Computed values

Formula, Space group, System, Functional, E_surf [J/m²]
Pd6InBi2, P-62m, "(10-10) surface, 19.5 Å film", DFT (PBEsol), 1.1